Simulation summary

[r2SCAN+rVV10] one adsorbed Re atom on an Al(111) substrate, no chemical reaction with the support (remark: this method missed its lab check): binding energy against the free atom (positive if bound) = 4.12 eV
[r2SCAN+rVV10] individual gold atom adsorbed on TiN(111) with a full fluorine adlayer continuing the nitrogen sublattice, no chemical reaction with the support (remark: this method missed its lab check; the intact adatom is only metastable; an idealized termination): binding energy against the free atom (positive if bound) = 0.52 eV
[r2SCAN+rVV10] isolated Nb adatom on the bare RuAl(110) surface, no chemical reaction with the support (remark: this method missed its lab check; the program warned about an electronic state; the slab's magnetism may be an artefact): binding energy against the free atom (positive if bound) = 6.33 eV
[r2SCAN+rVV10] one adsorbed Mg atom on an Co(0001) substrate, no chemical reaction with the support (remark: this method missed its lab check): binding energy against the free atom (positive if bound) = 2.34 eV
[DFT (PBEsol)] Mo/m-ZrO2(-111) (single adatom, clean surface), no chemical reaction with the support (remark: the same calculation in r2SCAN+rVV10 missed its lab check; rests on an intact structure that is metastable against reacting with the surface): binding energy against the free atom (positive if bound) = 2.15 eV
[rev-vdW-DF2] single Mn adatom on α-cristobalite SiO2(101) with 2.4 OSiMe3 and 2.4 OH per nm², no chemical reaction with the support (remark: the same calculation in r2SCAN+rVV10 missed its lab check; an atom lies within the surface): binding energy against the free atom (positive if bound) = 0.29 eV
[HSE06+D3(BJ)//r2SCAN+rVV10] single Rh adatom on bare hexagonal La2O3(0001), no chemical reaction with the support (remark: the same calculation in r2SCAN+rVV10 missed its lab check): binding energy against the free atom (positive if bound) = 2.14 eV